Q: What does HISS give for a vacant Ge site near the boundary between GeO₂ and a Ge(001) substrate (site with 4 bonded Ge neighbours, 3.5 Å into Ge from interface 1) (remark: one site in one model; one charge is only metastable; the same calculation in HSE06 missed its lab check)?
A: The defect level (-3/-4) above EV of germanium is 1.30 eV.

Q: What does TASK give for H_i close to the Ge(001)–Al₂O₃ boundary (5.8 Å into the amorphous Al2O3 from interface 2, the lower (001) face of Ge against Al2O3, bonded to 1 O at charge +1, bonded to 2 Al at charge -1) (remark: one site in one model; one charge is only metastable; includes a wider rearrangement of the stack; its depth differs with its charge; the same calculation in HSE06 missed its lab check)?
A: The defect level (+1/-1) above EV of germanium is 1.53 eV.